We ran r2SCAN-D4/SMD//B3LYP-D4 on the oxidation of the Si–Si bond in the silicon cluster model SiH<sub>2</sub>(OH)–SiH<sub>2</sub>OH by aqueous peracetic acid (concerted oxidation pathway, an alternative to the lowest one located, 3 additional explicit waters, etchant concentration 1 mol/L) (remark: this method missed its lab check) and found that its activation free energy at 25 °C (largest rise from the reactants or any earlier minimum) is 47.2 kJ mol⁻¹.
When gaseous RhClBr (name: bromochlororhodium) is calculated with B2GP-PLYP-D3(BJ)//ωB97X-D3(BJ) (remark: not checked against measurements; a ground state's spin is unsure; spin-contaminated), the adiabatic IE is 9.75 eV.
When the first intermediate in the aqueous cleavage of the Si-O bond of Si(OH)3-OSiH3 (a cluster model of SiO2) by NH2OH (by its O) (3 further explicit waters, etchant at 1 mol/L, associative path; at this point: adduct) is calculated with ωB97M-V/SMD//B3LYP-D4, the Wiberg bond index of the Si–O bond to the leaving group is 0.59, the q<sub>IAO</sub>(central Si) is 1.86 e and the IAO charge on the leaving O is -1.04 e.
When GaN (wurtzite), B content 4.17% of cation sites ((0001) film, -3% biaxial strain, one Ga<sub>46</sub>B<sub>2</sub>N<sub>48</sub> SQS) is calculated with r2SCAN+rVV10, the Ga effective coordination number is 4.0, the mean Ga bond length is 1.912 angstrom, the B effective coordination number is 4.0, the mean B bond length is 1.626 angstrom, the N effective coordination number is 3.8 and the mean N bond length is 1.887 angstrom.
When an ordered monolayer of the phosphonic acid C12H11O3P (R-PO(OH)2 → RPO3H* + ½ H2, R = biphenyl-4-yl) on pristine Cu(111) (surface density 3.64 molecules per nm², 1 in each cell) is calculated with rev-vdW-DF2, the mean number of adsorbate–substrate bonds is 2 per molecule and the mean bond length between adsorbate O and surface Cu is 2.02 angstrom.
We ran r2SCAN meta-GGA on Ag at an interstitial site in c-Si (charge state +1) and found that its diagonal element of the isotropic on-site force-constant matrix of Ag is 5.5 eV/Å².
When the reaction O-H* + HfCp2Cl2 → O-Hf(C5H5)Cl2* + CpH (HfCp2Cl2 = dichlorobis(cyclopentadienyl)hafnium) at a full inhibitor layer of bis(dimethylamino)dimethylsilane (bound by SiMe2(NMe2)2 + H* → SiC4H12N* + C2H7N; 1.7 per nm²), less one molecule per cell, on OH-terminated amorphous HfO<sub>2</sub> (6.7 OH nm⁻²) (lateral cell area 1.19 nm², under 10 Pa of gas) is calculated with transition-state theory on optB88-vdW//r2SCAN+rVV10 (remark: not checked against measurements; from a constrained structure, not a true saddle; one patch of a glass that a learned potential made; with estimated vibrations), the log10 of the rate constant from the adsorbed state in s⁻¹ at 250 °C is -10.2.
When the second intermediate in the aqueous cleavage of the In-N bond of In(OH)F(H2O)-NHIn(OH)2(H2O) (a cluster model of InN) by HF2⁻ (3 further explicit waters, etchant at 1 mol/L, a path on which the metal first binds the new group; at this point: with the bond whole and a new group other than water on the metal) is calculated with ωB97M-V/SMD//B3LYP-D4, the Wiberg bond index of the In–N bond to the leaving group is 0.44, the q<sub>IAO</sub>(central In) is 1.59 e and the IAO charge on the leaving N is -1.01 e.
When an O atom (bonded to 2 Ga and 1 Zn; 2.69 Å from the defect) at interstitial H (charge +1; as a hydroxyl; nearest metals Ga at 2.4 Å, Ga at 2.5 Å, Ga at 2.5 Å, Ga at 2.6 Å and Zn at 2.8 Å) in underdense amorphous InGaZnO<sub>4</sub> of density 5.24 g/cm³ is calculated with r2SCAN meta-GGA (remark: such values missed their lab check; a learned potential made the glass), the nuclear quadrupole coupling constant C_Q of ¹⁷O is 5.42 MHz and the EFG tensor asymmetry is 0.70.
When wurtzite AlN with Ga on 12.5% of the cation sites and Lu on 12.5% of the cation sites (stress-free, one quasi-random Al36Ga6Lu6N48 cell, single domain) is calculated with r2SCAN+rVV10 (remark: this method missed its lab check), the piezoelectric strain constant d<sub>33</sub> is 7.5 pm/V, the piezoelectric strain constant d<sub>31</sub> is -3.1 pm/V, the piezoelectric strain constant d<sub>15</sub> is -3.2 pm/V and the effective d33,f of a film clamped by its substrate, along c is 5.13 pm/V.
We ran HISS on substitutional F on the O site in amorphous In-Zn-O (In:Zn = 2:1) (O site, d(O–In) = 2.13, 2.17, 2.18, 2.24 Å in the pristine structure) (remark: a learned potential made the glass; not checked against measurements; one site in one model; includes a lasting rearrangement of the glass) and found that its (-/+) defect level below the bottom of the conduction band is -1.27 eV.
We ran B2GP-PLYP-D3(BJ)//ωB97X-D3(BJ) on the gas-phase dissociative electron attachment e⁻ + GeMe3(SiCl3) → GeMe2(SiCl3) + CH3⁻ (remark: not checked against measurements) and found that its 0 K thermochemical limit for the reaction is 3.35 eV.